HSE06 + one-dimensional multiphonon theory predicts that Bi on Zr's site in monoclinic ZrO2 (P21/c) (net spin 1 μB at charge 0 and 0 μB at charge -1) (remark: one charge is never the lowest (negative U); the host also self-traps holes; other routes probably dominate; such values missed their lab check badly, and real capture can be far faster) has a hole trapping cross-section at 300 K, direct multiphonon mechanism, trap charge -1 before capture of 4e-19 cm², a hole trapping cross-section at 150 K, direct multiphonon mechanism, trap charge -1 before capture of 4.2e-19 cm², a hole trapping cross-section at 450 K, direct multiphonon mechanism, trap charge -1 before capture of 6.2e-19 cm², a hole capture coefficient C$_p$ at 300 K by direct multiphonon capture, initial charge state -1 of 2.5e-12 cm³/s and an E$_a$ of the hole-capture cross-section σ$_p$(T) around 300 K (initial charge state q = -1) of 0.02 eV. HSE06 on r2SCAN+rVV10 geometries gives the AbC BcA stacking configuration of the parallel MgBr$_2$-on-ZrSe$_2$ bilayer (stacking sequence read from the bottom up, capital letters denote anions, lattice-matched by strain) (remark: not checked against measurements) a calculated VBM–CBM gap of 1.23 eV. PBEsol on r2SCAN geometries predicts that a substitutional Ti impurity at the Hf site ($\mathrm{Ti_{Hf}}$) in hafnium diboride (P6/mmm) (Δμ$_i$ ≤ 0 and vacancy E$_f$ ≥ 0 as the only bounds on the rich limits, no limits from other compounds) (remark: not checked against measurements; may not be converged with the cell's size) has a defect formation energy of dissolved Ti, Hf-rich chemical potentials, bulk Ti reference of 0.13 eV and a defect formation energy of dissolved Ti, B-rich chemical potentials, bulk Ti reference of -3.11 eV. HISS gives a vacant Ge site near the boundary between GeO$_2$ and a Ge(001) substrate (0.9 Å into the Ge from interface 1, at a site bonded to 2 Ge + 2 O, Fermi level at the VBM of Ge, against Ge) (remark: one site in one model; includes a wider rearrangement of the stack; the carrier is trapped on other atoms nearby; not converged with the cell's size; not checked against measurements) an E$_{form}$(q = -1) of 3.05 eV. PBEsol gives the band of the antisymmetric P-H stretch of PH2 bonded to Si (one mode per cell) at the reacting site after the step PH3(g) → PH2* + H* (at the two atoms of one dimer (bare Si and bare Si)) on clean Si$_{0.25}$Ge$_{0.75}$(001) (2 × 1) (in-plane cell area of 2.5 nm²) (remark: not checked against measurements; the product may have lower forms; rough, from few k-points) a total in-plane IR intensity per cell (both components added) of 2.0 km/mol. r2SCAN + T-matrix predicts that a substitutional Y impurity at the Al site ($\mathrm{Y_{Al}}$) in aluminum nitride (neutral charge state) (remark: not checked against measurements) has a lowest-lying phonon scattering resonance frequency, phase-shift derived, sharp or broad of 3.8 THz. LAK on r2SCAN geometries predicts that a Zn atom (bonded to 5 O at 1.86 to 2.35 Å) in amorphous gallium-zinc oxide (1:1 Ga:Zn) (defect-free, melt-quenched sample 8) (remark: such values missed their lab check; a learned potential made the glass) has a ⁶⁷Zn quadrupole coupling constant (C_Q) of -32.3 MHz. r2SCAN-D4//ωB97X-D3(BJ) predicts that the product complex of the gas-phase ligand exchange Ga(C2H5)F2 + Zn(C2H5)2 → Ga(C2H5)2F + Zn(C2H5)F (singlet) (remark: not checked against measurements) has an enthalpy change from the free reactants at 298 K of -171.1 kJ mol⁻¹. r2SCAN+rVV10 gives the reaction HF(g) → F(surface) + 1/2 H2(g) on F/Au(100) with 0.7 F atoms nm⁻² adsorbed on the originally clean surface (surface area of 1.34 nm² per cell) (remark: this method missed its lab check) a mean energy change of the reaction on going from zero to this coverage of 0.55 eV. PBE0-D3(BJ) on r2SCAN+rVV10 geometries predicts that the reaction Ta-O + HCl → Ta-Cl + H-O of one molecule with one Ta-O bond in amorphous Ta2O5 (at one 1.9 Å bond picked as typical, with the attacked Ta bonded to 6 O, and the leaving O to 2 Ta at an angle of 141° to the bond) (remark: the same calculation in r2SCAN+rVV10 missed its lab check on reaction energies; a learned potential made the glass; other bonds change too; the search is unsure in glasses with a metal; the molecule splits at another bond first; the attacked bond doesn't fully break) has an E(product) − E(empty glass) − E(free molecule) of 1.01 eV. r2SCAN+rVV10 predicts that a vacuum-separated HfO$_2$ (001) slab containing 6 cation layers and constructed from the monoclinic structure (space group P21/c) (2×1 cell, bare, doped with 1 N for O and 1 F for O per 53 Å² cell, dopants in the middle layers) (remark: not checked against measurements; the k-mesh can miss a band edge) has an ionisation potential referenced to the higher of the two faces' vacuum levels of 7.41 eV, an E$_{vac}$ − E$_{VBM}$ at the surface with the lower E$_{vac}$ of 6.95 eV, an electron affinity referenced to the higher of the slab's two vacuum levels of 3.66 eV, a lower-vacuum-level-side electron affinity of 3.20 eV and a calculated VBM–CBM gap (counting any surface states) of 3.75 eV. rev-vdW-DF2//r2SCAN+rVV10 predicts that the ligand transfer F* + Zn(acac)2 → acac* + ZnF(acac), which hands acac to a top Li atom (originally bonded to 5 F) on (100)-oriented LiF surface (surface area of 1.18 nm² per cell) (remark: not checked against measurements; the ligand ends on another atom) has a ΔE (separated reactants → separated products) of 1.45 eV. HSE06-D3(BJ)//r2SCAN+rVV10 gives the reaction SiCl4 → SiCl3* + Cl* (dissociative adsorption) on bare α-Al2O3(0001) (in-plane supercell area of 1.37 nm²) a calculated electronic gap of the thin slab model with its surface states prior to the reaction step of 6.16 eV, a highest occupied level of the slab relative to the vacuum level before the reaction of -7.44 eV, a pre-reaction slab LUMO (vs. vacuum) of -1.28 eV, a calculated thin-slab band gap including surface states at the transition state of 4.10 eV and a calculated thin-slab E$_g$ including surface states in the adsorbed-product state of 5.81 eV. HSE06 on r2SCAN geometries predicts that an O atom (bonded to 1 In and 2 Ga; 2.78 Å from the defect) at interstitial H (charge -1; as H on metal; nearest metals Ga at 1.6 Å, In at 2.0 Å, Ga at 2.7 Å, In at 2.7 Å and Ga at 3.3 Å) in amorphous indium-gallium oxide (1:1 In:Ga) (remark: such values missed their lab check; a learned potential made the glass; usually not the lowest form at this charge) has a NQCC C_Q for ¹⁷O of 5.33 MHz. r²SCAN gives titania (I4$_1$/amd) (anatase structure, shear on the (001) plane along [010], all other stress components relaxed) a length of the most stretched Ti–O bond at 17.5% shear strain of 2.130 Å. rev-vdW-DF2 with HSE06 band edges predicts that a substitutional Mo impurity at the Si site ($\mathrm{Mo_{Si}}$) in zircon (ZrSiO$_4$) (chemical potentials referenced to the elemental phases) (remark: not checked against measurements) has a formation energy (E$_F$ = E$_g$/2) of 5.08 eV and a stable charge state q at midgap E$_F$ of 1 e. HSE06 gives a substitutional Au impurity at the Ca site ($\mathrm{Au_{Ca}}$) in fluorite calcium fluoride (remark: spin-orbit coupling matters here, and is left out; less sure for a partly filled d or f shell; a charge may not be stable; the carriers may be the host's own; the host's gap may be too narrow) a (+3/+2) triple donor level above the valence band of 0.25 eV and a (+3/+2) triple donor level below the conduction band of 9.19 eV. r²SCAN gives diffusion of Cu along the Σ11 (332)[1$\bar{1}$0] symmetric tilt GB in fcc Al (remark: this method missed its lab check) an E$_m$ of the Cu–vacancy complex on Al sites, ∥ [1$\bar{1}$0] of 0.57 eV, an E$_m$ of the Cu–vacancy complex on Al sites, ∥ [11$\bar{3}$] of 1.02 eV and a Cu interstitial(cy) migration barrier along [1$\bar{1}$0] of 0.66 eV. LAK on r2SCAN geometries predicts that an O atom (bonded to 4 In; 3.35 Å from the defect) at an O vacancy holding one H (charge +1; as H on metal; the missing O was bonded to 3 In and 1 Ga; nearest metals Ga at 1.9 Å, In at 2.3 Å, In at 2.5 Å, In at 2.8 Å and In at 3.5 Å) in amorphous In-Ga-Zn oxide (In:Ga:Zn = 10:1:1) (remark: such values missed their lab check; a learned potential made the glass; the sign means little, as η is near 1) has a NQCC C_Q for ¹⁷O of -2.37 MHz. PBEsol on r2SCAN geometries gives vacancy-assisted Y migration in Ni$_2$Al$_3$ (P$\bar{3}$m1) (substitutional on the Ni site, paired with a Ni vacancy, chemical potentials limited by the elemental phases or spontaneous vacancy formation, competing compounds neglected) (remark: the same calculation in r2SCAN missed its lab check; diffusion in real samples may be far faster) a Q with thermal equilibrium vacancies (Ni-rich limit) of 3.68 eV and a Q with thermal equilibrium vacancies (Al-rich limit) of 2.13 eV. HSE06 (relaxed in HSE06) + transition-state theory with r2SCAN prefactors predicts that F_O in amorphous In-Ga-Zn-O (In:Ga:Zn = 3:1:2) (mean across sites) (remark: a learned potential made the glass; not checked against measurements; a lower hop is often missed; one hop doesn't show how mobile it is) has a log10 of the lowest-barrier F jump rate, s⁻¹, charge state +1, T = 100 °C of -3.6, a log10 of the lowest-barrier F jump rate, s⁻¹, charge state +1, T = 250 °C of 1.0 and a log10 of the lowest-barrier F jump rate, s⁻¹, charge state +1, T = 400 °C of 3.5. HSE06 gives a substitutional Sr impurity at the Al site ($\mathrm{Sr_{Al}}$) in ordered Sc$_{0.125}$Al$_{0.875}$N (Cm) (atomically ordered alloy, substitution at the 2a Wyckoff site, 4 neighbouring N atoms, average site–N distance 1.91 Å) (remark: this charge state isn't settled) a minimum Sr–N interatomic distance in charge state +3 of 2.20 Å, a strontium displacement from the lattice site in the +3 charge state of 0.78 Å, a minimum Sr–N interatomic distance in charge state +1 of 2.28 Å, a strontium displacement from the lattice site in the +1 charge state of 0.17 Å, a minimum Sr–N interatomic distance in charge state 0 of 2.29 Å and a strontium displacement from the lattice site in the 0 charge state of 0.15 Å. r²SCAN predicts that GaAs (F-43m) with F on 3.12% of the As sites (6.9×10²⁰ cm⁻³) (periodic array of neutral dopants, at the undoped r2SCAN lattice, site symmetry mm2) (remark: not checked against measurements) has an avg. NN bond length at the F atom of 2.529 Å, a min. NN distance of F of 2.038 Å, a longest F nearest-neighbor bond length of 3.020 Å, a displacement of the F atom from its ideal lattice site of 1.18 Å, an average nearest-neighbor distance of the replaced atom in the undoped crystal of 2.454 Å and a calculated band gap change due to dopant-induced lattice strain alone of 0.066 eV. rev-vdW-DF2 gives HCOO adsorbed on ethylbenzene-precovered Ru(10$\bar{1}$5) (1.8 PhEt/nm²) (1.69 nm² cell, PhEt: ethylbenzene) a nearest-neighbour O_ads–Ru_surf distance of 2.10 Å, an O–C bond distance in the adsorbate of 1.27 Å and a C–H bond distance in the adsorbate of 1.11 Å. DD-r2SCAN predicts that a substitutional Mg impurity at the B site next to a substitutional C impurity at the B site ($\mathrm{Mg_{B}}$–$\mathrm{C_{B}}$) in boron nitride (F$\bar{4}$3m) (energetically preferred configuration in each charge state) (remark: not checked against measurements) has a lowest principal value of the defect elastic dipole, q = +1, Fermi energy at the valence-band maximum (expansion positive) of 18.3 eV, a middle eigenvalue of the elastic dipole tensor, charge state +1, E$_F$ at the valence band maximum (positive for lattice expansion) of 22.2 eV and a largest principal elastic dipole component, q = +1, Fermi level referenced to and set at the VBM (positive sign for lattice dilation) of 24.1 eV. r²SCAN predicts that hydrogen interstitial (H_i) in amorphous In-Ga oxide with In:Ga = 2:1 (number of atoms: 180, sample index: 5, Fermi level: CBM, reference: ½H$_2$) (remark: a learned potential made the glass; the activation energy is too high, to judge by measurements) has a formation energy of the most stable site plus percolation barrier for migration, charge +1 of -0.14 eV. PBEsol on r2SCAN geometries gives vacancy-assisted Os migration in pentatitanium trisilicide (P6$_3$/mcm) (occupying the Ti lattice site, associated with a missing Ti atom) (remark: the same calculation in r2SCAN missed its lab check) an activation energy of diffusion at a fixed vacancy concentration of 3.11 eV. r²SCAN predicts that an In atom (bonded to 5 O and 1 H; to 6 O without the defect; 1.99 Å from the defect) at interstitial H (charge -1; as H on metal; nearest metals In at 1.9 Å, In at 2.0 Å, In at 2.9 Å, In at 3.1 Å and In at 3.3 Å) in amorphous indium-zinc oxide (5:1 In:Zn) (remark: not checked against measurements; a learned potential made the glass; usually not the lowest form at this charge; includes a lasting rearrangement of the glass; without the cell's charged background, about 0.2 eV higher per unit of positive charge; with the core hole its sign may differ) has an initial-state In 1s core-level binding energy shift relative to the In average in the defect-free film of -0.31 eV and an In 1s BE shift (initial state only, same atom, defective minus pristine) of -0.02 eV. rev-vdW-DF2 gives the reaction SiH3SiHSiH2* → SiH2SiH* + SiH3* on Co/Si-terminated CoSi2(110) (remark: the saddle is mainly another motion than the bond's breaking) a stretched Si–Si distance of the dissociating bond in the transition state of 2.40 Å, a ν‡ (magnitude of the imaginary frequency, fixed slab) of 41 cm⁻¹, a transition-state net Bader charge of the adsorbate of 0.04 e and a ZPE(TS) − ZPE(reactant state) of -0.03 eV. ωB97M(2) with measured sublimation enthalpies predicts that the reaction of PtF$_6$ gas with 3 CH$_3$CH(CH$_3$)OH gas to form solid platinum, 3 CH$_3$C(CH$_3$)O(g) and 6 HF(g) (remark: the same calculation in ωB97M-V missed its lab check) has a reaction enthalpy at 298 K of -8.94 eV. RPBE//rev-vdW-DF2 gives the reaction Ni(CH2CHCH2)(Cp)* → Ni(CH2CHCH)(Cp)* + H* on Ni-terminated δ-Ni2Si(100) (axes b < a < c) precovered with 5.7 CH3 per nm² (in-plane cell area 1.05 nm²) (remark: the layer rearranges into a higher form than its reference, and a lower one may exist) an apparent activation energy relative to the gas-phase reactant of 2.39 eV. transition-state theory on PBEsol with r2SCAN+rVV10's prefactor predicts that an isolated Ag adatom at the A step of stepped Cu(111) (square microfacet) (remark: the same calculation in r2SCAN+rVV10 missed its lab check on barriers) has a step-edge diffusion hop rate per path along the lower side of the step at 25 °C of 3.4e+08 s⁻¹, a step-edge diffusion hop rate per path along the lower side of the step at 100 °C of 2e+09 s⁻¹, a step-edge diffusion hop rate per path along the lower side of the step at 250 °C of 1.5e+10 s⁻¹ and a step-edge diffusion hop rate per path along the lower side of the step at 400 °C of 4.7e+10 s⁻¹.